SiO(ads) → O(ads) + Si(ads) on Ru(0001) with 15.7 Si atoms per nm² preadsorbed, simulation cell of 1.02 nm² in the surface plane
functional: r²SCAN+rVV10//rev-vdW-DF2
remark: the same calculation in rev-vdW-DF2 missed its lab check on clean surfaces' barriers; the layer is metastable; a lower path, on which other bonds change too, may exist; no saddle was found on the path
energy of the highest point on the proposed path relative to the adsorbed reactant: 0.83 eV
maximum of the proposed path's energy profile (separately adsorbed products set to zero): 0.75 eV
barrier along the proposed path, relative to the gas-phase reactant: -2.46 eV
E$_{top}$ − E$_{top}$(clean surface) for the proposed reaction path, both vs. gas phase: 0.11 eV